DFT results

Task: estimate the r2SCAN meta-GGA result for cubic Ta4Cu3O12 (space group No. 204).
Answer: formation enthalpy -2.42 eV/atom

Task: estimate the r2SCAN meta-GGA result for FeNi3 (space group P4/mmm).
Answer: maximum local magnetic moment 2.96 μ_B, magnetic polarization J 1.33 T, magnitude of the spin polarization at the Fermi level 75 % and E(lowest non-FM order) − E(FM) 33 meV per magnetic atom
When FeNi3 (Cu3Au (L1_2) type, ordered, Pm-3m) is measured, the saturation magnetisation is 1.265 T (298 K). When FeNi3 (Cu3Au type (L1_2), Pm-3m) is measured, the ordered moment is 2.97 μB (for Fe, 298 K, neutron diffraction and magnetization).

Task: estimate the r2SCAN meta-GGA result for the (30-1) facet of monoclinic Zn2HgSi3As6 (space group No. 5).
Answer: specific surface energy 0.69 J m-2

Task: estimate the r2SCAN+U+rVV10 result for tetragonal ReFeO5 (space group No. 85).
Answer: incompressibility 39 GPa

Q: What does r2SCAN meta-GGA give for the (001) facet of tetragonal Rh5NbP (space group No. 123)?
A: The non-dissociative H2O adsorption energy with the r2SCAN functional is -0.31 eV.

Task: estimate the r2SCAN meta-GGA result for tetragonal RuMo2Ti2 (space group No. 139).
Answer: shear modulus μ 108 GPa and Young's modulus (Y) 278 GPa

Q: What does HSE06 hybrid DFT give for monoclinic Al4MgCaO8 (space group No. 11)?
A: The electronic dielectric constant is 3.17, the frequency of the lowest Γ-point optical mode is 120 cm⁻¹ and the wavenumber of the highest vibrational mode at the Brillouin zone center with TO–LO splitting is 856 cm⁻¹.

Task: estimate the r2SCAN meta-GGA result for monoclinic IrGa2Cu3O6 (space group No. 12).
Answer: net spin moment 0.00 μB/atom

Q: What does r2SCAN meta-GGA give for tetragonal MoHf4Ge3 (space group No. 140)?
A: The density is 11.93 g/cm³, the energy above the lowest-energy combination of other phases is 56 meV atom⁻¹, the cohesive energy of the solid is 5.98 eV/atom and the density of states at the Fermi energy is 0.34 per eV per atom.

Q: What does HSE06 hybrid DFT give for orthorhombic RbCsF2 (space group No. 62)?
A: The calculated direct band gap is 7.25 eV.

Task: estimate the r2SCAN+rVV10 result for orthorhombic AuBaI (space group No. 62).
Answer: density 7.29 g/cm³ and cohesive energy of the solid 3.82 eV/atom

Q: What does r2SCAN meta-GGA give for orthorhombic Sn6Fe5MnTm (space group No. 35) (remark: 4f moments left out)?
A: The net spin moment is 0.00 μB/atom.

Task: estimate the r2SCAN+rVV10 result for the (130) facet of monoclinic Ba3KSbTe2 (space group No. 9).
Answer: specific surface energy 0.56 J m-2

Q: What does r2SCAN+rVV10 give for the (310) facet of orthorhombic Al2GaN3 (space group No. 36)?
A: The specific surface energy is 2.43 J m-2.

Task: estimate the r2SCAN meta-GGA result for A15 Nb3Ge (space group Pm-3n).
Answer: density 8.57 g/cm³, energy above the lowest-energy combination of other phases 50 meV atom⁻¹, cohesive energy of the solid 6.11 eV/atom and density of states at the Fermi energy 1.33 per eV per atom
When it is measured, the density is 8.47 g/cm³ (β-W type, X-ray density).

Task: estimate the r2SCAN meta-GGA result for trigonal Hf2NaN3 (space group No. 164).
Answer: density 9.28 g/cm³, energy above the lowest-energy combination of other phases -146 meV atom⁻¹ and cohesive energy of the solid 6.36 eV/atom